First-principles data

Formula; Symmetry; System; Functional; Remark; Result
Co₄Ag₃; #166; -0.75% strain applied along the [112̄0] axis; DFT (r2SCAN); -; "density of states N(E) averaged over approximately EF ± 0.2 eV 0.583 states/eV per atom; spin polarization ratio near the Fermi energy -56.45 %; maximum site-projected spin moment 1.992 μ_B; total energy per atom referenced to zero strain 0.381 meV atom⁻¹; longitudinal stress in uniaxial tension (+) or compression (−) -1.338 GPa"
IrRh₆In; #123; -1.5% strain applied along the [001] axis; r2SCAN+SOC; -; calculated band gap Eg 0.00 eV
Hf₅Cd₄Al; #123; -; r2SCAN+SOC; -; density of states N(E) averaged over approximately EF ± 0.2 eV 0.835 states/eV per atom
Co₂NiCu₂; #12; -2% strain applied along the [010] axis; EAM (force field); -; volume per atom 11.2 A^3/atom
HfAu5Zn4; P4/mmm; -; DFT (r2SCAN); -; E_form -0.29 eV per atom
MgSnPSb; #24; in the unit cell of MgSnPAs; DFT-PBEsol; -; hole effective mass mh* harmonically averaged over directions 0.194 m_e
TaSiCSn; Pmm2; -; MACE-MPA-0 (machine-learned potential); -; wavenumber of the lowest-lying optical phonon at the Brillouin zone centre (negative if imaginary) -38.20 cm-1
Fe₃Co₃Ni; #42; -; MACE-MPA-0 (machine-learned potential); -; bulk modulus K 198 GPa
InSbTe₂; #123; -; PET-OMAD-S (machine-learned potential); -; volume per atom 29.7 A^3/atom
Al2SeS; P2/m; -; DFT (r2SCAN); -; wavenumber of the lowest-lying optical phonon at the Brillouin zone centre (negative if imaginary) 65.32 cm-1
C6H8Ga2O4; P-1; -; DD-r2SCANH; -; calculated band gap Eg 5.18 eV
beta-O; R-3m; +2% biaxial strain in the (0001) plane; r2SCAN+D3(BJ); doubtful; hole effective mass mh* harmonically averaged over directions 4.935 m_e
Hf3Zr2C4N; R3m; on the lattice of Hf3V2C4N; rMS-RPBEl; -; calculated band gap Eg 0.00 eV
ZrTa2Zn3; P4/mmm; -; DFT (LDA); -; density of states N(E) averaged over approximately EF ± 0.2 eV 0.485 states/eV per atom
CdHg₂Zn₂S₅; #20; -; DFT (r2SCAN); -; hole effective mass mh* harmonically averaged over directions 0.297 m_e
Sn₂Pb₃Si₃; #38; +1.5% biaxial strain parallel to (001); hybrid DFT (HSE06); doubtful: the k-mesh, or the interpolation on it, may be too coarse; density of states N(E) averaged over approximately EF ± 0.2 eV 0.082 states/eV per atom
InB2N3; P63/m; -; B1WC; -; calculated band gap Eg 3.10 eV
CoPt2Al4; C2/m; -; SevenNet-0 (machine-learned potential); -; wavenumber of the lowest-lying optical phonon at the Brillouin zone centre (negative if imaginary) 24.37 cm-1
UHg₂; #191; +3.6% biaxial strain parallel to (0001); DFT-PBEsol; -; wavenumber of the lowest-lying optical phonon at the Brillouin zone centre (negative if imaginary) 48.68 cm-1
Zr₂Rh₂GaAl; #187; -; DFT-PBEsol; -; "density of states N(E) averaged over approximately EF ± 0.2 eV 0.586 states/eV per atom; polycrystalline shear modulus in the Voigt-Reuss-Hill approximation 58.11 GPa; Young's modulus E in the Hill approximation 155.6 GPa; stiffness matrix element C11 280.8 GPa; stiffness matrix element C12 142.2 GPa; stiffness matrix element C13 106.0 GPa"
zinc metasilicate; #72; -; WC; doubtful: a label or description may not fit the structure that was computed; calculated band gap Eg 3.55 eV
Hg₄ZnSeTe₄; #160; -; SevenNet-l3i5 (machine-learned potential); -; volume per atom 34.2 A^3/atom
CoRu₂Ni; #123; -; PET-OMat-S (machine-learned potential); -; wavenumber of the lowest-lying optical phonon at the Brillouin zone centre (negative if imaginary) 123.5 cm-1
CrIr₃; #221; -; DFT (r2SCAN); -; E_form -0.24 eV per atom